{"formula": "WMo3Te6Se2", "sg": "P-6m2", "xc": "r²SCAN + SOC", "remark": "The undoped crystal's own electrons and holes change the coefficient by 10 μV/K or more up to 10¹⁹ per cm³ at 600 K and up to 10²⁰ at 900 K, and the second set's often at heavier doping and lower temperature too. Those values, of which some even have their sign reversed, hang on the gap, and on giving electrons and holes the same relaxation time. r2SCAN usually makes a gap too narrow", "intrinsic a-axis conductivity per unit relaxation time (σa/τ) at T = 300 K [×10¹⁸ per Ω m s]": 0.0011, "intrinsic a-axis conductivity per unit relaxation time (σa/τ) at T = 600 K [×10¹⁸ per Ω m s]": 0.16, "intrinsic a-axis conductivity per unit relaxation time (σa/τ) at T = 900 K [×10¹⁸ per Ω m s]": 1.0}
{"formula": "Hg3TeSe2", "sg": "Cc", "xc": "HSE06 + SOC", "σ3/τ (undoped, 300 K) [×10¹⁸ per Ω m s]": 0.50, "σ3/τ (undoped, 600 K) [×10¹⁸ per Ω m s]": 1.5, "σ3/τ (undoped, 900 K) [×10¹⁸ per Ω m s]": 2.7}
{"formula": "ZrSnTe", "sg": "P4/nmm", "xc": "r²SCAN + SOC", "remark": "The undoped crystal's own electrons and holes change the coefficient by 10 μV/K or more up to 10²⁰ per cm³ at 300 K, up to 10²¹ at 600 K and up to 10²¹ at 900 K, and the second set's often at heavier doping and lower temperature too. Those values hang on the overlap, and on giving electrons and holes the same relaxation time. r2SCAN can close a real gap. HSE06 gives these bands no gap", "undoped electrical conductivity over relaxation time at 300 K [×10¹⁸ per Ω m s]": 82, "undoped electrical conductivity over relaxation time at 600 K [×10¹⁸ per Ω m s]": 120, "undoped electrical conductivity over relaxation time at 900 K [×10¹⁸ per Ω m s]": 140}
{"formula": "NbRhSn", "sg": "F-43m", "xc": "HSE06 + SOC", "undoped electrical conductivity over relaxation time at 900 K [×10¹⁸ per Ω m s]": 0.0073}
{"formula": "NaAlGe", "sg": "P4/nmm", "xc": "r²SCAN + SOC", "remark": "The undoped crystal's own electrons and holes change the coefficient by 10 μV/K or more up to 10²⁰ per cm³ at 300 K, up to 10²¹ at 600 K and up to 10²¹ at 900 K, and the second set's often at heavier doping and lower temperature too. Those values hang on the overlap, and on giving electrons and holes the same relaxation time. r2SCAN can close a real gap. HSE06 gives these bands no gap", "undoped electrical conductivity over relaxation time at 300 K [×10¹⁸ per Ω m s]": 38, "undoped electrical conductivity over relaxation time at 600 K [×10¹⁸ per Ω m s]": 42, "undoped electrical conductivity over relaxation time at 900 K [×10¹⁸ per Ω m s]": 48}
{"formula": "MgAs2", "sg": "I4122", "xc": "r²SCAN + SOC", "intrinsic a-axis conductivity per unit relaxation time (σa/τ) at T = 600 K [×10¹⁸ per Ω m s]": 2.3e-05, "intrinsic a-axis conductivity per unit relaxation time (σa/τ) at T = 900 K [×10¹⁸ per Ω m s]": 0.0021, "intrinsic electrical conductivity in the c direction divided by the relaxation time at 600 K [×10¹⁸ per Ω m s]": 4.5e-05, "intrinsic electrical conductivity in the c direction divided by the relaxation time at 900 K [×10¹⁸ per Ω m s]": 0.0036}
{"formula": "silver monofluoride", "sg": "P63/mmc", "xc": "r²SCAN + SOC", "remark": "The undoped crystal's own electrons and holes change the coefficient by 10 μV/K or more up to 10¹⁹ per cm³ at 300 K, up to 10²⁰ at 600 K and up to 10²¹ at 900 K, and the second set's often at heavier doping and lower temperature too. Those values, of which some even have their sign reversed, hang on the gap, and on giving electrons and holes the same relaxation time. r2SCAN usually makes a gap too narrow. HSE06 gives these bands a gap of 1.43 eV", "intrinsic a-axis conductivity per unit relaxation time (σa/τ) at T = 300 K [×10¹⁸ per Ω m s]": 0.20, "intrinsic a-axis conductivity per unit relaxation time (σa/τ) at T = 600 K [×10¹⁸ per Ω m s]": 2.1, "intrinsic a-axis conductivity per unit relaxation time (σa/τ) at T = 900 K [×10¹⁸ per Ω m s]": 5.5, "intrinsic electrical conductivity in the c direction divided by the relaxation time at 300 K [×10¹⁸ per Ω m s]": 0.26, "intrinsic electrical conductivity in the c direction divided by the relaxation time at 600 K [×10¹⁸ per Ω m s]": 2.7, "intrinsic electrical conductivity in the c direction divided by the relaxation time at 900 K [×10¹⁸ per Ω m s]": 7.0}
{"formula": "MgOs3B4", "sg": "Cmcm", "xc": "HSE06 + SOC", "intrinsic electrical conductivity in the c direction divided by the relaxation time at 300 K [×10¹⁸ per Ω m s]": 470, "intrinsic electrical conductivity in the c direction divided by the relaxation time at 600 K [×10¹⁸ per Ω m s]": 450, "intrinsic electrical conductivity in the c direction divided by the relaxation time at 900 K [×10¹⁸ per Ω m s]": 430}
{"formula": "Bi3AsTe3", "sg": "P21/m", "xc": "HSE06 + SOC", "intrinsic σ/τ along the most conductive axis at 300 K [×10¹⁸ per Ω m s]": 8.8, "intrinsic σ/τ along the most conductive axis at 600 K [×10¹⁸ per Ω m s]": 16, "intrinsic σ/τ along the most conductive axis at 900 K [×10¹⁸ per Ω m s]": 26, "electrical conductivity divided by relaxation time (undoped, second-best conducting axis, 300 K) [×10¹⁸ per Ω m s]": 5.0, "electrical conductivity divided by relaxation time (undoped, second-best conducting axis, 600 K) [×10¹⁸ per Ω m s]": 11, "electrical conductivity divided by relaxation time (undoped, second-best conducting axis, 900 K) [×10¹⁸ per Ω m s]": 22}
{"formula": "Nb2NiSe2S4", "sg": "C2/m", "xc": "r²SCAN + SOC", "remark": "The undoped crystal's own electrons and holes change the coefficient by 10 μV/K or more up to 10²¹ per cm³ at 300 K, up to 10²¹ at 600 K and up to 10²¹ at 900 K, and the second set's often at heavier doping and lower temperature too. Those values, of which some even have their sign reversed, hang on the overlap, and on giving electrons and holes the same relaxation time. r2SCAN can close a real gap. HSE06 gives these bands no gap", "intrinsic σ/τ along the most conductive axis at 300 K [×10¹⁸ per Ω m s]": 250, "intrinsic σ/τ along the most conductive axis at 600 K [×10¹⁸ per Ω m s]": 240, "intrinsic σ/τ along the most conductive axis at 900 K [×10¹⁸ per Ω m s]": 230, "electrical conductivity divided by relaxation time (undoped, second-best conducting axis, 300 K) [×10¹⁸ per Ω m s]": 33, "electrical conductivity divided by relaxation time (undoped, second-best conducting axis, 600 K) [×10¹⁸ per Ω m s]": 32, "electrical conductivity divided by relaxation time (undoped, second-best conducting axis, 900 K) [×10¹⁸ per Ω m s]": 32}
{"formula": "InTe2Se", "sg": "P21/m", "xc": "r²SCAN + SOC", "remark": "The undoped crystal's own electrons and holes change the coefficient by 10 μV/K or more up to 10²¹ per cm³ at 300 K, up to 10²¹ at 600 K and up to 10²¹ at 900 K, and the second set's often at heavier doping and lower temperature too. Those values, of which some even have their sign reversed, hang on the overlap, and on giving electrons and holes the same relaxation time. r2SCAN can close a real gap", "intrinsic σ/τ along the most conductive axis at 300 K [×10¹⁸ per Ω m s]": 1200, "intrinsic σ/τ along the most conductive axis at 600 K [×10¹⁸ per Ω m s]": 1100, "intrinsic σ/τ along the most conductive axis at 900 K [×10¹⁸ per Ω m s]": 1100, "electrical conductivity divided by relaxation time (undoped, second-best conducting axis, 300 K) [×10¹⁸ per Ω m s]": 1100, "electrical conductivity divided by relaxation time (undoped, second-best conducting axis, 600 K) [×10¹⁸ per Ω m s]": 1000, "electrical conductivity divided by relaxation time (undoped, second-best conducting axis, 900 K) [×10¹⁸ per Ω m s]": 1000}
{"formula": "NbRhSi", "sg": "Pnma", "xc": "r²SCAN + SOC", "remark": "The undoped crystal's own electrons and holes change the coefficient by 10 μV/K or more up to 10²¹ per cm³ at 300 K, up to 10²¹ at 600 K and up to 10²¹ at 900 K, and the second set's often at heavier doping and lower temperature too. Those values hang on the overlap, and on giving electrons and holes the same relaxation time. HSE06 gives these bands no gap", "intrinsic electrical conductivity in the c direction divided by the relaxation time at 300 K [×10¹⁸ per Ω m s]": 51, "intrinsic electrical conductivity in the c direction divided by the relaxation time at 600 K [×10¹⁸ per Ω m s]": 51, "intrinsic electrical conductivity in the c direction divided by the relaxation time at 900 K [×10¹⁸ per Ω m s]": 53}